Q: What does PBEsol on HSE06 geometries give for a boron substitutional on silicon (B_Si) in α-quartz SiO2 in No. 154 (charge 0, spin 1/2, about C1 symmetry, nucleus: O with 2 Si at 1.60 to 1.62 Å, 2.59 Å from the atom with the most spin)?
A: The isotropic ¹⁷O HFCC is -0.03 MHz, the uniaxial hyperfine constant b of the oxygen-17 nucleus (A∥ = a + 2b) is -13.9 MHz, the ¹⁷O NQCC is -4.77 MHz and the net unpaired spin inside the atomic Voronoi polyhedron is 0.081 electrons.

Task: estimate the PBEsol on HSE06 geometries result for an oxygen-site vacancy (V_O) in ferroelectric orthorhombic HfO2 (charge -1, spin 1/2, on the O site with 4 Hf at a mean 2.18 Å, about C1 symmetry, nucleus: O with 3 Hf at 2.04 to 2.13 Å, 4.41 Å from the atom with the most spin) (remark: the electron may be partly the host's own).
Answer: isotropic ¹⁷O HFCC -5.11 MHz, uniaxial hyperfine constant b of the oxygen-17 nucleus (A∥ = a + 2b) -1.46 MHz, ¹⁷O NQCC 1.27 MHz and net unpaired spin inside the atomic Voronoi polyhedron 0.024 electrons

Q: What does r2SCAN on HSE06 geometries give for the vacancy–silicon complex (V_Al–Si_Al) in α-Al2O3 (charge +1, spin 3/2, about C3 symmetry, nucleus: O with 4 Al at 1.86 to 2.07 Å, 2.28 Å from the atom with the most spin, mean of 3 alike) (remark: the ground state is unsure; in a test radical the isotropic part was over 25% off the all-electron value)?
A: The isotropic ¹⁷O HFCC is -13.4 MHz and the uniaxial hyperfine constant b of the oxygen-17 nucleus (A∥ = a + 2b) is -9.26 MHz.